* the third transition state in the aqueous cleavage of the Si-Si bond of SiH(OSiH3)2-SiH3 (a cluster model of silicon's native oxide) by OH⁻, 3 further explicit waters, etchant at 1 mol/L, associative path; at this point: H transfer: ωB97M-V/SMD//B3LYP-D4 intrinsic atomic orbital charge on the central Si 1.67 e, intrinsic atomic orbital charge on the leaving Si -0.13 e